Calculated properties

PBEsol gives the band of the Ge-H stretch of GeH bonded to Ge and two Si (one mode per cell) at the reacting site after the step SiH4(g) → SiH3* + H* (at the two atoms of one dimer (bare Ge and bare Ge)) on otherwise H-terminated Si(001)-2×1 (2.4 nm² cell) (remark: not checked against measurements; the product may have lower forms; rough, from few k-points) a total in-plane IR intensity per cell (both components added) of 33 km/mol.